Crystal  Symmetry  System  measured  Functional  Remark  Formation energy per atom [eV/atom]
Fe4Pt5  I4/mmm  -  -  GGA-PBEsol  -  -0.13
cubic ScIrCoGa  F-43m  -  -  PET-OMat-S (machine-learned potential)  -  -0.61
rhombohedral ordered InSe0.875S0.125  R3m  -  -  r2SCAN+D3(BJ)  -  -0.67
cubic PdAu7  Fm-3m  -  -  GGA-PBEsol  -  -0.04
orthorhombic NbCoGe  Pnma  -  -  PET-OMat-S (machine-learned potential)  -  -0.46
orthorhombic Rh4Ni  Immm  -  -  DFT-LDA  doubtful: it includes the strain energy of another functional's geometry  0.03
Y7Pd2Se2  Imm2  -  -  MS-PBEl  doubtful: it includes the strain energy of another functional's geometry  -1.01
Sc4Co2Cu  R-3m  -  -  r2SCAN meta-GGA  -  -0.17
ZnTa2O6  P42/mnm  -  -  r2SCAN meta-GGA  -  -2.78
Sc4Ag2ZnCd  C2/m  -  -  r2SCAN meta-GGA  -  -0.32
SrCa8Pd6  R-3  -  -  HSE06 hybrid DFT  doubtful: it includes the strain energy of another functional's geometry  -0.61
monoclinic Sn3S2Se4  C2/m  -  -  rev-vdW-DF2  -  -0.39
tetragonal Zr2InGa2  P4/mbm  -  -  vdW-DF3-opt2  doubtful: it includes the strain energy of another functional's geometry  -0.50
tetragonal Ag3Cu7  P4mm  -  -  MACE-MPA-0 (machine-learned potential)  -  0.06
Ni3Ag6InSb  Cm  -  -  HSE06 hybrid DFT  -  0.11
orthorhombic Cd2GeAs4  Pnma  -  -  PET-OMat-S (machine-learned potential)  -  -0.08
rhombohedral In7Te10  R32  -  -  GGA-PBEsol  -  -0.26
orthorhombic WMoS2Se2  Pmc21  sheet, 1 monolayer  -  HSE06+D3(BJ)  doubtful: it includes the strain energy of another functional's geometry  -0.71
Hg2Zn2SeTe3  P3m1  -  -  r2SCAN meta-GGA  -  -0.37
orthorhombic SiC (silicon carbide)  Amm2  -  SiC (phase not stated): formation enthalpy = -0.338 eV/atom (298 K, marked uncertain)  MACE-MPA-0 (machine-learned potential)  -  0.19
orthorhombic Cu4In2SnBi  Pmm2  -  -  MACE-MPA-0 (machine-learned potential)  -  0.04
hexagonal TiMnGaC  P63mc  -  -  HSE06 hybrid DFT  doubtful: it includes the strain energy of another functional's geometry  -0.25
monoclinic Pd3NiSe8  C2/m  sheet, 1 monolayer  -  r2SCAN meta-GGA  doubtful: it includes the strain energy of another functional's geometry  -0.27
Ca2Mg2Cu  R-3m  -  -  BLYP  doubtful: it includes the strain energy of another functional's geometry  -0.15